Simulation summary

Crystal  Space group  Case  Method  Remark  Result
SnN2S2  C2/m  holes  HSE06+SOC  -  largest ratio of power factor to scattering time at 300 K 46 ×10¹⁰ W/(m K² s); largest ratio of power factor to scattering time at 600 K 67 ×10¹⁰ W/(m K² s)
amorphous Ge–O (33.3 at.% Ge and 66.7 at.% O)  -  titanium interstitial defect (Ti(i)), mean over sites, Fermi level at the valence band's top, against ω-Ti  DFT (r2SCAN)  the same calculation in HSE06 failed its lab check; a learned potential made the glass  ΔE_f (charge state +2) -6.32 eV